First-principles data

a-In-Ga-Zn-O (In:Ga:Zn = 4:1:1) containing an O_i defect, peroxo species when q = 0, r(O–In) = 2.10, 2.37 Å and, for the partner atom, r(O′–In) = 2.23, 2.28 Å by r2SCAN (remark: a learned potential made the glass; not checked against measurements, and a related check on crystals missed; a single hole may be bound too weakly; one site in one model; a lower form of another sort isn't counted) -> (-1/0) CTL below the CBM 0.50 eV, (-2/-1) CTL below the CBM 1.17 eV, (-1/0) CTL above the VBM 0.74 eV, (-2/-1) CTL above the VBM 0.07 eV
rutile cell of 8 TiO₂ formula units with 2 Ti replaced with Sc and 1 O atom removed, coherent (101) epitaxy on IrO₂, most stable of the configurations tested, P1, ideal rutile setting, single-domain state at 0 K, strain held fixed by PBEsol (remark: the same calculation in r2SCAN+rVV10 missed its lab check; undoped rutile TiO2 comes out much too soft) -> Tr(ε_static)/3 38.3, static out-of-plane permittivity 44.5, static dielectric constant along a 37.7, static εr along b 34.9, static εr along c 42.4
V_O–H complex near the a-Al₂O₃/a-InGaZn₄O₇ interface, 2.2 Å from interface 1 on the amorphous InGaZn₄O₇ side by HSE06 (remark: one site in one model; a metastable level; the passivant doesn't stay bonded at the defect; this method missed its lab check) -> thermodynamic charge-state transition energy (+2/+1) measured from the valence band top of amorphous InGaZn₄O₇ 1.45 eV
film of HfO₂ on SiO₂-covered Si(110), Si atom (bonded to 1 H at 1.50 Å and 3 Si at 2.37 to 2.38 Å; 5.0 Å from the defect's centre; 0.6 Å into the Si from the Si/SiO2 interface at the channel's lower face) at interstitial H (charge +1; 1.5 Å into the amorphous SiO2 from the SiO2/HfO2 interface nearest the channel's lower face) in a stack by r2SCAN ΔSCF on HSE06 geometries (remark: atoms' shifts narrowly missed their lab check; one small model of the interface; the frozen core made Si's shifts 12% too large in test molecules) -> Si 2p binding energy shift with respect to the same atom without the defect 0.18 eV
non-crystalline Ga-Zn oxide of metal composition Ga:Zn = 1:5, O atom (neighbours Zn at 1.86 Å (which has 3 O), Zn at 1.91 Å (4 O), Zn at 1.97 Å (4 O); 2.17 Å from the defect) at an O vacancy holding one H (charge 0; as H on metal; the missing O was bonded to 1 Ga and 3 Zn; nearest metals Ga at 1.7 Å, Zn at 2.2 Å, Zn at 2.3 Å, Zn at 2.7 Å and Zn at 3.3 Å) by LAK on r2SCAN geometries (remark: a learned potential made the glass; it may ionize in a larger cell; this form is never the stable one in HSE06) -> s-orbital spin population in the atom's PAW sphere 0.005 electrons, on-site p spin magnetisation within the PAW radius 0.101 electrons
gas-phase formation of PtHCl(CO)₂ and BH₂Cl from PtCl₂(CO)₂ and BH₃ via ligand exchange by transition-state theory with Eckart tunneling on CCSD(T)//ωB97X-D3(BJ) (remark: not checked against measurements; overstated, as the saddle lies below the reactants; its basis overbinds saddles with such heavy atoms, so the barrier is probably too low) -> log10 of the high-pressure-limit rate constant (cm³ molecule⁻¹ s⁻¹) at 100 °C -12.0, log10 of the high-pressure-limit rate constant (cm³ molecule⁻¹ s⁻¹) at 200 °C -12.3, log10 of the high-pressure-limit rate constant (cm³ molecule⁻¹ s⁻¹) at 300 °C -12.4, log10 of the high-pressure-limit rate constant (cm³ molecule⁻¹ s⁻¹) at 400 °C -12.5
baddeleyite (ZrO₂), complex of a C dopant on an O site and a missing O atom (CO–VO), charge -1, spin 1/2, on the O site with 4 Zr at a mean 2.21 Å and the O site with 3 Zr at a mean 2.09 Å, about C1 symmetry, nucleus: Zr with 6 O at 2.10 to 2.30 Å and 1 C at 2.19 Å, 6.19 Å from the atom with the most spin by HSE06 -> local spin population from Voronoi analysis 0.015 electrons, s-orbital spin population in the atom's PAW sphere 0.003 electrons, spin-up minus spin-down p occupation in the atom's PAW sphere 0.001 electrons, atomic d spin population ρd (PAW sphere) 0.010 electrons
a-InGaZnO₄ model prepared by cooling at 3 K/ps, 10 O atoms (those within 4 Å of the defect) at an O vacancy (charge +2; the missing O was bonded to 1 In, 1 Ga and 2 Zn; nearest metals Ga at 1.9 Å, In at 2.1 Å, Zn at 2.5 Å, Zn at 2.5 Å and In at 3.7 Å) by r2SCAN (remark: not checked against measurements; a learned potential made the glass; without the cell's charged background, about 0.2 eV higher per unit of positive charge) -> average defect-induced change in the initial-state O 1s binding energy of the same atoms 0.23 eV
Rh(C2H4)2Cp adsorbed on Rh(211) precovered with 15.7 H per nm², 1.78 nm² cell by RPBE//rev-vdW-DF2 (remark: the same calculation in rev-vdW-DF2 missed its lab check on clean surfaces) -> formation energy (against Rh(C2H4)2Cp(g)) 0.81 eV
reaction Al(EtCp)I* → Al(EtCp)* + I* on Al/Ni-terminated NiAl(110) by harmonic transition-state theory on RPBE//rev-vdW-DF2 (remark: no saddle was found on the path) -> log₁₀(k_−1/s⁻¹), reverse step, per site with θ = 1 for each reacting adsorbate, T = 300 °C 7.3
perovskite BaTiO3, (001) film at -3% biaxial strain, space group P4mm by DD-PBE0 on r2SCAN+rVV10 geometries (remark: not checked against measurements) -> computed bandgap 3.42 eV
Si(111), with one H on each top Si atom, etch step (*Si)2SiBr2 + Br(g) → (*Si)SiBr3 + *Si• (Br• breaking the Si-Si back bond; once the site has reacted with 1 HBr), 1.15 nm² cell by HSE06-D3(BJ)//r2SCAN+rVV10 (remark: this method missed its lab check on barriers; its electronic state is in doubt; semilocal DFT tends to lower or remove radicals' barriers; the path was followed in a higher electronic state; the saddle covers only a later part of the step) -> activation energy from the initial state -0.06 eV, overall barrier height, max(Ej − Ei) for state j after state i 0.00 eV
TiN(001)–amorphous Al₂O₃–TiN(001) junction with O added at an areal density of 5.2 nm⁻², O atom (bonded to 2 Al at 1.80 to 1.82 Å and 1 Ti at 1.91 Å; 2.5 Å from the defect's centre; 1.8 Å into the amorphous Al2O3 from the electrode's outer plane) at an O vacancy (1.9 Å into the amorphous Al2O3 from the electrode's outer plane) in a stack by LAK ΔSCF on r2SCAN geometries (remark: atoms' shifts narrowly missed their lab check; one small model of the interface; the stack has a lower, rebuilt form; the oxide's binding energies are probably too high) -> O 1s CEBE (zero at EF, scale calibrated to one measured line) 530.59 eV
pre-reactive complex for gas-phase ligand exchange between IrCl(CO)₃ and AlH₃ to form IrH(CO)₃ and AlH₂Cl, singlet state by ωB97X-D3(BJ) -> Al-Cl bond distance (bond that forms during the reaction) 3.85 Å, Mayer bond order of the Al–Cl bond formed in the reaction 0.03
clean Cu(111), HfCl4 adsorbed on a full inhibitor layer of ethanol (bound by EtOH → C2H5O* + ½ H2; 4.7 per nm²), less one molecule per cell,, 10 Pa gas pressure, 1.48 nm² cell by transition-state theory on rev-vdW-DF2//r2SCAN+rVV10 (remark: not checked against measurements; includes a rearrangement of the surface; the inhibitors move aside, over an unknown barrier; with estimated vibrations) -> base-10 logarithm of the equilibrium fractional coverage of the intact adsorbate at 250 °C, without reactions 0.0
isolated neutral Be–Pd diatomic system, lowest-energy electronic solution found, head-on encounter, energy as ECM by scalar-relativistic MP2 (remark: not checked against measurements) -> distance of closest approach r0 at E = 1 eV 1.409 Å, distance of closest approach r0 at E = 3 eV 1.331 Å, distance of closest approach r0 at E = 10 eV 1.177 Å, distance of closest approach r0 at E = 30 eV 0.989 Å, distance of closest approach r0 at E = 100 eV 0.763 Å, distance of closest approach r0 at E = 300 eV 0.549 Å
4H-SiC, Ca interstitial (Caᵢ), at the lowest point of the migration energy curve by r2SCAN (remark: a rival form or path lies close; not checked against measurements) -> lowest principal elastic dipole moment at charge +2 and EF = Ev (positive sign: defect expands the lattice) 19.1 eV, elastic dipole P_mid (intermediate eigenvalue, positive for outward expansion of the crystal), charge +2, EF = VBM 32.9 eV, largest principal value of the elastic dipole tensor in charge state +2 with the Fermi level at the VBM (positive for lattice expansion) 32.9 eV
layered hexagonal (held flat) ZnO with Li on 16.7% of the cation sites and B on 16.7% of the cation sites, stress-free, one quasi-random Zn32Li8B8O48 cell by LDA (remark: not checked against measurements) -> energy relative to the wurtzite phase 140.9 meV per formula unit
Sn₄P₃ in R3̄m, r²SCAN geometry by HSE06 + Boltzmann transport with a constant mean free path (remark: not checked against measurements) -> orbital contribution to the transverse MR ratio (3-axis avg., B·λ = 100 T·nm) 4.3 %, orbital contribution to the transverse MR ratio (3-axis avg., B·λ = 1000 T·nm) 83 %, orbital LMR at B × MFP = 100 T nm (mean of three axes) 2.0 %, orbital LMR at B × MFP = 1000 T nm (mean of three axes) 41 %
Hf₀.₅Zr₀.₅O₂ in the monoclinic P21/c phase, Nb substituting on 6.25% of cation sites and N on 3.12% of anion sites, cell and ions relaxed to zero stress, single Hf₁₅Zr₁₅Nb₂O₆₂N₂ SQS cell by r2SCAN+rVV10 -> average dynamical charge of Nb, Born (transverse) 5.91 e, average dynamical charge of Hf, Born (transverse) 5.24 e, average dynamical charge of Zr, Born (transverse) 5.27 e, average dynamical charge of O, Born (transverse) -2.63 e, average dynamical charge of N, Born (transverse) -3.15 e
aqueous conversion of [La(OH)(H2O)7]²⁺ (dodecahedral, singlet) to [La(OH)(H2O)6]²⁺ (pentagonal bipyramidal, singlet), water in the balanced reaction taken as liquid by ωB97M-V/SMD//B3LYP-D4 with no outer waters (remark: not checked against measurements) -> ΔG° at 25 °C 3.3 kJ mol⁻¹
the reaction Ti(CH3CH(CH3)O)4* + H* → Ti(CH3CH(CH3)O)3* + CH3CH(CH3)OH* on Al-terminated γ-TiAl(110) by harmonic transition-state theory on r2SCAN+rVV10//rev-vdW-DF2 (remark: the same calculation in rev-vdW-DF2 missed its lab check on barriers; the slab's lower magnetic state isn't used) -> base-10 logarithm of the per-site forward rate constant in s⁻¹ at 200 °C and unit coverages -8.9, base-10 logarithm of the per-site forward rate constant in s⁻¹ at 300 °C and unit coverages -4.7, base-10 logarithm of the per-site forward rate constant in s⁻¹ at 400 °C and unit coverages -1.7, log₁₀(k_−1/s⁻¹), reverse step, per site with θ = 1 for each reacting adsorbate, T = 300 °C 6.3
amorphous In_1Sn_1Zn_1O_x by DD-PBE0 (remark: a learned potential made the glass; not checked against measurements) -> optical dielectric constant 3.91
surface species SiHN(C(CH₃)(NCH₃))(CH₃) on Si-terminated NiSi₂(111) by rev-vdW-DF2 -> q_ads (Bader) -0.11 e, ΔWF on adsorption, 1.15 nm² per adsorbate -1.46 eV, highest unscaled harmonic adsorbate frequency ω_max 3056 cm⁻¹
clean Co(0001), reaction HfCp(OMe)3 → C8H13HfO3* + H* (by C-H scission; HfCp(OMe)3 = (cyclopentadienyl)trimethoxohafnium), 10 Pa gas pressure, 0.84 nm² cell by transition-state theory on r2SCAN+rVV10 (remark: this method missed its lab check on sticking probabilities; crowded by its periodic images) -> Arrhenius parameter Ea for the rate constant from the adsorbed state at 250 °C 0.60 eV, lg(A/s⁻¹) for the forward reaction of the adsorbed reactant, T = 250 °C 13.0, log10(k/s⁻¹) from the adsorbed state at 250 °C 7.3, log10 kr (reverse reaction, kr in s⁻¹) at 250 °C 5.1, log10 of the reactive sticking probability at 250 °C 0.0
a-Al₂O₃ with a surface OH coverage of 7.2 per nm², reaction MeSO3H → O3SMe* + H* (by O-H scission; MeSO3H = methanesulfonic acid), 1.11 nm² periodic slab model by HSE06-D3(BJ)//r2SCAN+rVV10 (remark: not checked against measurements; one patch of a glass that a learned potential made; the slab has a lower form) -> energy change of reaction from isolated reactants to adsorbed products -1.68 eV
e + AlH(OH₂) → H₂O + AlH+ + 2e (dissociative ionization, gas phase) by B2GP-PLYP-D3(BJ)//ωB97X-D3(BJ) (remark: not checked against measurements; a structure keeps a stray imaginary mode) -> 0 K thermochemical limit for the reaction 8.46 eV
free-standing (110) slab of monoclinic (P21/c) HfO₂ with 12 cation layers, before adsorption by r2SCAN+rVV10 (remark: not checked against measurements) -> d_1,2 (cation layers numbered from the surface, mean of both surfaces) 1.260 Å, d_2,3 (cation layers numbered from the surface, mean of both surfaces) 2.249 Å, d_3,4 (cation layers numbered from the surface, mean of both surfaces) 1.441 Å, d_4,5 (cation layers numbered from the surface, mean of both surfaces) 2.134 Å, d_5,6 (cation layers numbered from the surface, mean of both surfaces) 1.489 Å, d_6,7 (cation layers numbered from the surface, mean of both surfaces) 2.115 Å
gas-phase dissociation Si(vinyl)Cl3 → Si(vinyl)Cl2 + Cl by PBE0-D3(BJ)//ωB97X-D3(BJ) (remark: not checked against measurements) -> BDE(0 K) 4.62 eV
hexagonal La2O3 in P-3m1, Sb on La's site, in its lowest form at each charge by DD-r2SCAN (remark: not checked against measurements) -> lowest eigenvalue of the elastic dipole tensor in charge state 0 (positive for lattice expansion) -2.4 eV, second-largest principal component of the elastic dipole tensor for charge state 0 (positive if the defect expands the lattice) -2.4 eV, elastic dipole tensor, max. principal value (q = 0, > 0 for expansion) -0.2 eV
SiHF₂/Ru(0001) by rev-vdW-DF2 (remark: this method missed its lab check) -> reaction energy to form it from the gases HF, SiH₄ and H₂ -4.40 eV
gaseous Sc(SH)2, name: bis(sulfanyl)scandium by ωB97M-V//ωB97X-D3(BJ) -> Sc 4s AO contribution to the excess-electron MO (optimized anion) 49 %, Sc 3d AO contribution to the excess-electron MO (optimized anion) 36 %, fraction of the excess-electron orbital not spanned by the occupied free-atom shells at the anion equilibrium geometry 9 %, excess-electron orbital RMS radius (optimised anion) 2.1 Å